1. Pd3W in No. 139, Pd-site Li (site 2 of 2), 16.7% Li substitution: PBEsol density of states within about 0.4 eV of the Fermi level 0.732 states/eV per atom
2. NbW7 in No. 123, Nb-site Cr, 1/4 substitution: optB88-vdW density of states within about 0.4 eV of the Fermi level 0.463 states/eV per atom
3. Bi2Mg6N in No. 225, neutral Mg vacancy, 36-atom supercell: r2SCAN density of states within about 0.4 eV of the Fermi level 0.180 states/eV per atom
4. Al8Mo3 in No. 12, Al-site Cd (site 2 of 4), 1/24 substitution: PBEsol density of states within about 0.4 eV of the Fermi level 0.306 states/eV per atom
5. TaNb2Mn3 in P4/mmm, neutral Mn vacancy (next to 4 Nb and 4 Ta), 24-atom cell: MS1 density of states within about 0.4 eV of the Fermi level 0.395 states/eV per atom
6. Ba2MgOSr in No. 123, Ba-site K, 1/12 substitution: HSE03 density of states within about 0.4 eV of the Fermi level 0.650 states/eV per atom
7. B2 W0.5Mo0.5, W-site vanadium, 1/16 substitution: r2SCAN density of states within about 0.4 eV of the Fermi level 0.496 states/eV per atom
8. Ag4CaY3 in No. 123, neutral interstitial C atom, 32-atom supercell: WC density of states within about 0.4 eV of the Fermi level 0.690 states/eV per atom
9. Mo7W5 in No. 10, neutral W on the Mo site (site 4 of 4), 24-atom supercell: r2SCAN density of states within about 0.4 eV of the Fermi level 0.522 states/eV per atom
10. AlGa2N2P in No. 186, Ga-site Hg (3-fold site), 6.25% Hg substitution: MVS density of states within about 0.4 eV of the Fermi level 0.051 states/eV per atom
11. Cu3Pt2 in No. 84: v2-sregTM density of states within about 0.4 eV of the Fermi level 0.626 states/eV per atom
12. CaIn2Ir4Sn4 in I-42m: r2SCAN+SOC density of states within about 0.4 eV of the Fermi level 0.240 states/eV per atom